{"compound": "Y3AlTe6", "space_group": "R-3", "system": "on the lattice of Sc3AlTe6", "method": "GGA-PBEsol", "DOS near EF (about ±0.2 eV) [states/eV per atom]": 0.151}
{"compound": "rhombohedral Nb2Mo5", "space_group": "R-3m, #166", "method": "optPBE-vdW", "DOS near EF (about ±0.2 eV) [states/eV per atom]": 0.526}